Calculated properties

When an arsenic-on-tellurium substitution (As_Te) in monoclinic Cu2ZnSnSe3Te (Cm) (1 out of 4) is calculated with HSE06 hybrid DFT, the density of states within about 0.4 eV of the Fermi level is 0.185 states/eV per atom.